Computed values

crystal  case  functional  remark  nuclear quadrupole coupling constant C_Q of ⁷¹Ga [MHz]
amorphous phase of In-Ga-Zn-O with 1:3:2 cation stoichiometry  Ga atom (bonded to 5 O at 1.84 to 2.08 Å) (the higher in coupling of 2 such), defect-free, quenched sample 3  HSE06 on r2SCAN geometries  such values missed their lab check; a learned potential made the glass  -10.2